{"formula": "Cl atom loss from gaseous TiCl₄(PH₃) to form TiCl₃(PH₃)", "xc": "CCSD(T)//ωB97X-D3(BJ)", "remark": "not checked against measurements; some of this molecule's thresholds have a large triples correction", "bond dissociation energy at 0 K [eV]": 3.41}
{"formula": "adsorbed Pt monomer on clean ZrO₂(1̄11) (monoclinic phase)", "xc": "rev-vdW-DF2", "remark": "the same calculation in r2SCAN+rVV10 missed its lab check on metal adatoms; the adatom is metastable, as it's lower once it enters or rearranges the surface", "E_b of the adatom relative to the free atom (negative = bound) [eV]": -3.131}
{"formula": "reaction HiPr-amd* → iPr-amd* + H* on Ni/Si-terminated NiSi(010) (axes b < a < c)", "case": "HiPr-amd: N,N'-diisopropylacetamidine, iPr-amd: N,N'-diisopropylacetamidinate", "xc": "rev-vdW-DF2", "nitrogen-hydrogen distance in the activated complex (bond being broken) [Å]": 1.51, "magnitude of the imaginary vibrational wavenumber at the saddle point, slab kept rigid [1/cm]": 1124, "q_ads(TS), net Bader charge [e]": -1.68, "zero-point energy correction to the forward activation energy [eV]": -0.21}
{"formula": "gaseous Ti(C2H5)(CH3)Cp2", "xc": "ωB97X-D3(BJ)", "net dipole moment [D]": 1.53}
{"formula": "reaction Cu(P(CH3)3)(Cp)* → Cu(P(CH3)3)* + (Cp)* on Al-terminated θ-CuAl2(001) precovered with 6.0 C2H5 per nm²", "case": "periodic surface cell of 1.83 square nanometres", "xc": "harmonic transition-state theory on rev-vdW-DF2", "remark": "this method missed its lab check on clean surfaces' barriers; the surface itself rearranges; it may split as it lands; the saddle has no imaginary mode on a rigid slab; the layer rearranges into a higher form than its reference, and a lower one may exist; the search may have missed a lower arrangement of the layer; getting through the layer probably has a higher barrier; may be too fast, as any rise to the separated fragments isn't counted", "log10(k_f/s⁻¹) at 200 °C": -12.6, "log10(k_f/s⁻¹) at 300 °C": -8.8, "log10(k_f/s⁻¹) at 400 °C": -6.1}
{"formula": "alpha-trisilicon tetranitride", "case": "aluminum interstitial", "xc": "r2SCAN with HSE06 band edges", "remark": "a lower state may be missing; a charge may not be stable; an unsure finite-size correction; the carriers may be the host's own; the host's gap may be too narrow", "(3−/5−) thermodynamic transition level above the valence band edge [eV]": 5.98, "(3−/5−) thermodynamic transition level below the conduction band edge [eV]": 0.15}
{"formula": "amorphous Nb2O5", "case": "reaction Nb-O + CH3OH → Nb-OCH3 + H-O of one molecule with one Nb-O bond, at one 2.05 Å bond picked for a low transition state, with the attacked Nb bonded to 6 O, and the leaving O to 2 Nb at an angle of 135° to the bond", "xc": "r2SCAN+rVV10", "remark": "not checked against measurements; a learned potential made the glass; the search is unsure in glasses with a metal", "pre-reactive complex energy relative to the separated reactants (free molecule and empty glass) [eV]": -0.96}
{"formula": "molybdenum(IV) sulfide (MoS₂)", "case": "PKA on the Mo sublattice, 2H, PKA with 6 S neighbours, 150 atoms, T = 0 K, r2SCAN+rVV10 lattice, ≈3° from the reverse of one bond vector, 42° from the closest bond vector, θ_c = 47°, passing 1.3 Å from the S atom 3.8 Å ahead", "xc": "r2SCAN molecular dynamics", "remark": "not checked against measurements", "excess energy of the relaxed damaged cell over the undamaged cell following a recoil of 27.1 eV [eV]": 8.77, "excess energy of the relaxed damaged cell over the undamaged cell following a recoil of 29.7 eV [eV]": 7.31}
{"formula": "amorphous multicomponent oxide with In, Ga and Zn cations in a mole ratio of 1:3:6", "case": "interstitial H (charge -1)", "xc": "r²SCAN", "remark": "not checked against measurements; a learned potential made the glass; with the core hole its sign may differ; some sites include a lasting rearrangement of the glass; most sites probably have a lower form", "1σ dispersion of the initial-state O 1s binding energy shift among 32 sites, averaged per site over O within 4 Å of the defect, relative to the same atoms without the defect [eV]": 0.10}
{"formula": "elementary step MoO₂I₂* → MoOI₂* + O* on CO-covered Mo(321) with 7.2 preadsorbed CO per nm²", "case": "periodic surface cell of 1.11 square nanometres", "xc": "optB88-vdW//rev-vdW-DF2", "remark": "the same calculation in rev-vdW-DF2 missed its lab check on clean surfaces' barriers; the saddle has no imaginary mode on a rigid slab; the surface itself rearranges; the layer rearranges into a higher form than its reference, and a lower one may exist", "apparent activation barrier, referenced to the gas-phase reactant [eV]": -4.36, "E_TS(covered) − E_TS(clean), both relative to the gas phase [eV]": 2.38}
{"formula": "single Co adatom on Cu(100) with Ga in a quarter of its top layer", "xc": "GGA-PBEsol", "remark": "not checked against measurements; the added element's arrangement is assumed", "E_d (hopping, easiest direction) [eV]": 0.822, "adatom–surface atom exchange barrier, E_ex [eV]": 0.462}
{"formula": "amorphous GeS2", "case": "reaction Ge-S + H2 → Ge-H + H-S of one molecule with one Ge-S bond, at one 2.33 Å bond picked for a low transition state, with the attacked Ge bonded to 4 S, and the leaving S to 3 Ge at angles of 76° and 81° to the bond", "xc": "PBE0-D3(BJ) on r2SCAN+rVV10 geometries", "remark": "not checked against measurements; a learned potential made the glass", "pre-reactive complex energy relative to the separated reactants (free molecule and empty glass) [eV]": -0.08}
{"formula": "gas-phase dissociative electron attachment e⁻ + RuCp2 → RuCp⁻ + Cp", "xc": "CCSD(T)//ωB97X-D3(BJ)", "remark": "not checked against measurements; a large triples correction; a ground state's spin is unsure", "thermochemical threshold E_th(0 K) [eV]": 5.73}
{"formula": "amorphous In-Zn oxide (In:Zn = 1:3)", "case": "O atom (bonded to 1 In and 4 Zn at 2.02 to 2.19 Å), defect-free, quenched sample 5", "xc": "r2SCAN with semicore states", "remark": "such values missed their lab check; a learned potential made the glass", "¹⁷O quadrupole coupling constant (C_Q) [MHz]": -2.99}
{"formula": "hafnium mononitride (HfN)", "sg": "Fm3̄m", "case": "iridium diffusion via vacancies, Hf-site substitutional–vacancy pair, vacancy also on the Hf site", "xc": "RPBE on r2SCAN geometries", "remark": "not checked against measurements", "solute–vacancy binding enthalpy at 0 K (positive when the pair is bound) [eV]": 0.08}
{"formula": "a-In₂O₃", "case": "O atom (bonded to 3 In; to 4 In without the defect; 3.64 Å from the defect) at an O vacancy with one H 2.5 Å away (charge -1; as H on metal; the missing O was bonded to 3 In; the metals nearest to the vacant site are In at 1.7 Å, In at 2.0 Å, In at 2.5 Å, In at 3.3 Å and In at 4.0 Å)", "xc": "r²SCAN", "remark": "such values missed their lab check; a learned potential made the glass; it may ionize in a larger cell; metals trap two of the electrons, and in HSE06 such forms are almost never as stable as charge +1; the sign means little, as η is near 1", "¹⁷O quadrupole coupling constant (C_Q) [MHz]": 3.60, "EFG asymmetry parameter η": 0.91}
{"formula": "a shorted capacitor of polar (Pca21) Hf0.5Zr0.5O2 (001) between O-ended IrO2(100) electrodes", "case": "8 cation planes thick, ordered alloy, rutile IrO2 strained to fit the film, abrupt single-domain model, polarization counted from cubic fluorite, with 1/2 O added and 1/2 H added for each outermost cation at its top interface, at the bottom electrode", "xc": "r2SCAN+rVV10", "remark": "this method missed its lab check; sensitive to spin; includes any change in the interface's bonding", "change in electron barrier height on polarisation reversal (pointing away from the electrode minus towards it) [eV]": 1.97, "effective electrode screening length (λ_eff) [Å]": 0.214}
{"formula": "3-layer stack of α-In2Se3-type In2S3 (fourfold side down) in AbBcA BaAcB AbBcA stacking", "case": "stacking order: bottom → top, anions: uppercase", "xc": "optB86b-vdW", "remark": "not checked against measurements; rough, as the gap is nearly or fully closed; this method probably binds layers somewhat too strongly", "interlayer binding energy per interface [meV Å⁻²]": 20.67}
{"formula": "cubic yttrium(III) oxide", "sg": "Ia3̄", "case": "defect pair of the hydrogen interstitial and the hydrogen interstitial, charge +1, spin 1/2, about C1 symmetry, nucleus: O with 4 Y at 2.26 to 2.32 Å and 1 H at 2.43 Å, 2.43 Å from the atom with the most spin", "xc": "DD-PBE0 on HSE06 geometries", "remark": "this charge is never the stable one", "¹⁷O hyperfine coupling (A_xx + A_yy + A_zz)/3 [MHz]": -18.0, "uniaxial hyperfine constant b of the oxygen-17 nucleus (A∥ = a + 2b) [MHz]": -11.6, "¹⁷O C_Q [MHz]": -1.26, "spin-up minus spin-down electron count in the atom's Voronoi cell [electrons]": 0.066}
{"formula": "the aqueous cleavage of the Al-N bond of AlCl2(H2O)-NHAl(OH)2(H2O) (a cluster model of AlN) by water", "case": "3 further explicit waters, in pure water, hydrolysis", "xc": "ωB97M-V/SMD//B3LYP-D4", "remark": "this method missed its lab check; includes the metal's uptake of water; the metal may hold too few waters; forms with a further bridge, which can be much lower, were left out", "relative Gibbs energy of the pre-reactive complex (25 °C, separated reactants as zero) [kJ mol⁻¹]": -22.9, "relative free energy of the transition state with respect to the separated reactants, Al-N scission and H transfer at 25 °C [kJ mol⁻¹]": 39.3, "ΔG_PC relative to isolated reactants (T = 25 °C) [kJ mol⁻¹]": -66.5}
{"formula": "hexagonal lanthanum(III) oxide", "sg": "P3̄m1", "case": "defect pair of a substitutional fluorine impurity at the oxygen site and a substitutional nitrogen impurity at the oxygen site, charge -1, spin 1/2, on the O site with 6 La at a mean 2.73 Å and the O site with 4 La at a mean 2.39 Å, about Cs symmetry, nucleus: N with 4 La at 2.30 to 2.40 Å, part of the defect, 4.63 Å from the atom with the most spin", "xc": "PBEsol on HSE06 geometries", "remark": "this charge is never the stable one; the defect's images may have set the spin's place", "isotropic ¹⁴N hfcc [MHz]": -0.02, "dipolar hyperfine coupling T of ¹⁴N (A∥ = A_iso + 2T) [MHz]": 1.28, "¹⁴N nuclear quadrupole coupling constant [MHz]": 0.82, "spin-up minus spin-down electron count in the atom's Voronoi cell [electrons]": 0.049}
{"formula": "C", "sg": "Fd-3m", "case": "O on C's site next to Sn on C's site, charge -1, spin 1/2, about C1 symmetry, nucleus: C with 4 C at 1.48 to 1.56 Å, 1.48 Å from the atom with the most spin", "xc": "PBEsol on HSE06 geometries", "A_iso(¹³C) [MHz]": -16.2, "b(¹³C) (where A∥ = a + 2b) [MHz]": 1.75, "spin-up minus spin-down electron count in the atom's Voronoi cell [electrons]": 0.011}
{"formula": "hydroxylated α-Al2O3(0001), with 15.3 bridging OH per nm²", "case": "one impact of a neutral 25 eV Ar atom, incident along the normal, aimed at a point 0.1 Å from the highest Al atom, on a line that passes 1.63 Å from H 0.8 Å above the top and 1.67 Å from H 0.8 Å above the top, slab at 0 K, at the moment of the greatest force on the projectile", "xc": "r2SCAN+rVV10 on r2SCAN geometries", "remark": "not checked against measurements; one trajectory, not a mean", "potential energy with respect to the substrate at rest and the projectile at infinite separation [eV]": 14.10}
{"formula": "amorphous multicomponent oxide with In, Ga and Zn cations in a mole ratio of 2:1:3", "case": "Ga atom (bonded to 4 O; 3.83 Å from the defect) at interstitial H (charge +1; as a hydroxyl; nearest metals Zn at 2.3 Å, Ga at 2.5 Å, Ga at 2.6 Å, In at 2.6 Å and In at 2.9 Å)", "xc": "r²SCAN", "remark": "not checked against measurements; a learned potential made the glass; without the cell's charged background, about 0.2 eV higher per unit of positive charge; with the core hole its sign may differ", "Ga 1s binding energy shift without final-state effects, relative to the Ga average in the defect-free film [eV]": 0.22, "initial-state ΔBE(Ga 1s) vs. the same atom without the defect [eV]": 0.06}
{"formula": "GaAlSb2", "sg": "P-4m2", "case": "C on Ga's site, an ordered alloy", "xc": "G0W0@r2SCAN + r2SCAN+rVV10 relaxation energies", "remark": "spin-orbit coupling matters here, and is left out; not converged with the cell's size; not checked against measurements", "acceptor ionization energy (0/1−) [eV]": 0.97}
{"formula": "gas-phase dissociative ionization e⁻ + Ru(allyl)Cl(CO) → Ru(allyl)Cl + CO⁺ + 2 e⁻", "xc": "CCSD(T)//ωB97X-D3(BJ)", "remark": "not checked against measurements; some of this molecule's thresholds have a large triples correction", "thermochemical threshold E_th(0 K) [eV]": 16.09}
{"formula": "tantalum heminitride (Ta₂N)", "sg": "P3̄1m", "case": "iron diffusion via vacancies, Ta-site substitutional–vacancy pair, vacancy also on the Ta site", "xc": "PBEsol on r2SCAN geometries", "remark": "not checked against measurements; activation energies built on it missed their lab check", "barrier to migration parallel to the (001) plane [eV]": 3.13, "upper bound on the 3D migration barrier [eV]": 3.50, "highest transition-state energy among the impurity hops, referenced to the ground-state impurity–vacancy complex [eV]": 2.06}
{"formula": "transition state of the gas-phase protolysis TaH3Cp2 + HCl → TaH3CpCl + CpH", "case": "on the singlet surface", "xc": "ωB97X-D3(BJ)", "length of the forming H–C bond [Å]": 1.14, "Mayer bond order of the forming H-C bond": 0.78}
{"formula": "2D α-In₂Se₃-like AlGaSe₂Te with the bottom-to-top atomic sequence Se-Al-Te-Ga-Se", "case": "relaxation started from the polar configuration with the tetrahedral metal site below the octahedral one", "xc": "GGA-PBEsol", "remark": "not checked against measurements; the polar form is unstable; another form is lower than the polar one", "lattice constant a [Å]": 3.815}
{"formula": "amorphous In-Zn-O with In:Zn = 1:5", "case": "O atom (bonded to 2 In and 2 Zn; 3.29 Å from the defect) at an O vacancy (charge 0; the missing O was bonded to 1 In and 3 Zn; nearest metals In at 2.1 Å, Zn at 2.2 Å, Zn at 2.5 Å, Zn at 2.7 Å and Zn at 3.1 Å)", "xc": "r²SCAN", "remark": "such values missed their lab check; a learned potential made the glass; it may ionize in a larger cell", "¹⁷O quadrupole coupling constant (C_Q) [MHz]": 3.40, "EFG asymmetry parameter η": 0.43}
{"formula": "hexagonal germanium oxide", "case": "defect pair of a substitutional hafnium impurity at the germanium site and a substitutional silicon impurity at the germanium site, charge +1, spin 1/2, about C1 symmetry, nucleus: Hf with 4 O at 1.90 to 2.10 Å, part of the defect, 2.1 Å from the atom with the most spin", "xc": "PBEsol on HSE06 geometries", "remark": "HSE06, which gave the structure, may spread the hole too far; the isotropic part lacks core polarization", "¹⁷⁷Hf Fermi contact hyperfine interaction [MHz]": -17.7, "¹⁷⁷Hf anisotropic hyperfine parameter b (A∥ = a + 2b) [MHz]": 0.48}
{"formula": "C on O's site with added H near the interface of amorphous SiO2 on amorphous InGaZnO4", "case": "1.2 Å into the amorphous SiO2 from interface 1", "xc": "HISS", "remark": "one site in one model; a metastable level in HSE06; the passivant doesn't stay bonded at the defect; the defect moves or rebonds away from this site; includes a wider rearrangement of the stack; an unsure charge correction; the same calculation in HSE06 missed its lab check", "trap energy E_T − E_V for the +5/+4 transition, with respect to the a-InGaZnO₄ valence band [eV]": 3.51}